Computed values

[DFT-r2SCAN] chromium boride Cr₂B (space group Pnma): position of the reflectivity dip = 530 nm, dip reflectance = 53 %
[DFT-r2SCAN] calcium indium germanide Ca₂In₃Ge₂ (space group Cmmm): position of the reflectivity dip = 460 nm, dip reflectance = 56 %